Simulation summary

At the r2SCAN+U level, ZnCr$_{2}$(PO$_{4}$)$_{2}$ (#15) shows a D$_{calc}$ of 3.77 g/cm^3 and an E$_{compound}$ − E$_{competing}$ phases of 95 meV atom⁻¹.
At the DFT (r2SCAN) level, Nb2O3 (C2/c) shows a D$_{calc}$ of 6.87 g/cm^3, an E$_{compound}$ − E$_{competing}$ phases of 39 meV atom⁻¹, an atomization energy per atom of 6.82 eV per atom and a Fermi-level density of states of 0.22 per eV per atom.
According to r2SCAN+rVV10, NaScGeS$_{4}$ (#62) has a D$_{calc}$ of 2.91 g/cm^3, an E$_{compound}$ − E$_{competing}$ phases of 44 meV atom⁻¹ and an atomization energy per atom of 4.38 eV per atom.
At the r2SCAN+rVV10 level, Tm$_{4}$LuOsTe$_{4}$ (#2) shows a D$_{calc}$ of 9.33 g/cm^3, an E$_{compound}$ − E$_{competing}$ phases of -37 meV atom⁻¹ and a Fermi-level density of states of 0.37 per eV per atom.
At the r2SCAN+U level, FeVO$_{3}$ (#155) shows a D$_{calc}$ of 5.05 g/cm^3 and an E$_{compound}$ − E$_{competing}$ phases of 26 meV atom⁻¹.
According to DFT (r2SCAN), CoPb (#147) has a D$_{calc}$ of 10.10 g/cm^3, an E$_{compound}$ − E$_{competing}$ phases of 132 meV atom⁻¹, an atomization energy per atom of 3.64 eV per atom and a Fermi-level density of states of 0.65 per eV per atom.
At the r2SCAN+rVV10 level, CdAu$_{2}$GeTe$_{4}$ (#82) shows a D$_{calc}$ of 7.28 g/cm^3, an E$_{compound}$ − E$_{competing}$ phases of 86 meV atom⁻¹, an atomization energy per atom of 2.98 eV per atom and a Fermi-level density of states of 0.04 per eV per atom.
At the r2SCAN+U level, MgPdV$_{2}$O$_{6}$ (#1) shows a D$_{calc}$ of 4.99 g/cm^3 and an E$_{compound}$ − E$_{competing}$ phases of 166 meV atom⁻¹.
According to r2SCAN+U, BaV$_{2}$O$_{5}$(OH) (#6) has a D$_{calc}$ of 4.14 g/cm^3 and an E$_{compound}$ − E$_{competing}$ phases of 178 meV atom⁻¹.
According to DFT (r2SCAN), SrGeO$_{2}$ (#85) has a D$_{calc}$ of 3.41 g/cm^3, an E$_{compound}$ − E$_{competing}$ phases of 423 meV atom⁻¹ and an atomization energy per atom of 4.82 eV per atom.
At the r2SCAN+rVV10 level, PtSn$_{3}$O$_{5}$ (#10) shows a D$_{calc}$ of 8.93 g/cm^3, an E$_{compound}$ − E$_{competing}$ phases of 55 meV atom⁻¹, an atomization energy per atom of 5.07 eV per atom and a Fermi-level density of states of 0.09 per eV per atom.
At the r2SCAN+U level, Nb$_{2}$VO$_{5}$ (#14) shows a D$_{calc}$ of 5.81 g/cm^3 and an E$_{compound}$ − E$_{competing}$ phases of 59 meV atom⁻¹.